First-principles data

(001)-oriented orthorhombic Pd<sub>7</sub>Se<sub>4</sub> surface (P2<sub>1</sub>2<sub>1</sub>2, orthorhombic)
functional: RPBE
RPBE ΔE<sub>ads</sub>(*H): -0.04 eV

(10-10)-oriented hexagonal LaNi<sub>3</sub>In<sub>2</sub> surface (P-62m, hexagonal)
functional: RPBE
RPBE ΔE<sub>ads</sub>(*H): -0.34 eV

Eu2Ni2Hg (Cmmm), (010) surface
functional: RPBE
RPBE ΔE<sub>ads</sub>(*H): -0.489 eV
E<sub>ads</sub> of CO (RPBE): -1.64 eV
difference in adsorption energy (H minus CO) calculated with the RPBE functional: 1.15 eV

(112)-oriented orthorhombic ZrTa<sub>2</sub>B<sub>4</sub> surface (Immm, orthorhombic)
functional: RPBE
RPBE ΔE<sub>ads</sub>(*H): -0.66 eV
E<sub>ads</sub> of OH (RPBE): -1.26 eV
difference in adsorption energy (H minus OH) calculated with the RPBE functional: 0.60 eV

Sr3Mg16 (P63/mmc)
functional: RPBE
RPBE ΔE<sub>ads</sub>(*H): -0.41 eV

VMnGa5 (Cmmm), (110) surface
functional: RPBE
RPBE ΔE<sub>ads</sub>(*H): -0.273 eV

(01-11)-oriented trigonal Pt<sub>2</sub>In<sub>3</sub> surface (P-3m1, trigonal)
functional: RPBE
RPBE ΔE<sub>ads</sub>(*H): 0.13 eV
E<sub>ads</sub> of CH<sub>3</sub> (RPBE): 0.93 eV
difference in adsorption energy (H minus CH<sub>3</sub>) calculated with the RPBE functional: -0.80 eV

Cu2As (P4/nmm), (001) surface
functional: RPBE
RPBE ΔE<sub>ads</sub>(*H): 0.37 eV
RPBE ΔE<sub>ads</sub>(*O): 1.24 eV
hydrogen adsorption energy minus oxygen adsorption energy calculated with the RPBE functional: -0.87 eV

hübnerite (MnWO4), (010) slab
functional: RPBE
RPBE ΔE<sub>ads</sub>(*H): 0.87 eV

Zr3Fe2Si3 (Cmcm), (100) surface, slab: large
functional: RPBE
RPBE ΔE<sub>ads</sub>(*H): -0.98 eV

(100)-oriented monoclinic Cu<sub>2</sub>HgGeTe<sub>2</sub>Se<sub>2</sub> surface (C2, monoclinic)
functional: RPBE
remark: relaxed again to a volume 10% larger than its try's
RPBE ΔE<sub>ads</sub>(*H): 0.85 eV

YPd5Al2 (I4/mmm), (001) surface
functional: RPBE
RPBE ΔE<sub>ads</sub>(*H): -0.66 eV
RPBE ΔE<sub>ads</sub>(*S): -2.39 eV
hydrogen adsorption energy minus sulfur adsorption energy calculated with the RPBE functional: 1.73 eV

(011)-oriented D011 NiAl<sub>3</sub> surface
functional: RPBE
RPBE ΔE<sub>ads</sub>(*H): -0.30 eV
E<sub>ads</sub> of OH (RPBE): -1.46 eV
difference in adsorption energy (H minus OH) calculated with the RPBE functional: 1.16 eV

Y2Hf2N3 (C2/m), (31-1) surface
functional: RPBE
RPBE ΔE<sub>ads</sub>(*H): -0.86 eV
RPBE ΔE<sub>ads</sub>(*N): -2.46 eV
hydrogen adsorption energy minus nitrogen adsorption energy calculated with the RPBE functional: 1.597 eV

NdRh2Sn4 (100) surface (#62)
functional: RPBE
RPBE ΔE<sub>ads</sub>(*H): 0.00 eV
E<sub>ads</sub> of CO (RPBE): -0.971 eV
difference in adsorption energy (H minus CO) calculated with the RPBE functional: 0.97 eV

YPd6Hg5 (Cmmm), (010) surface
functional: RPBE
RPBE ΔE<sub>ads</sub>(*H): 0.27 eV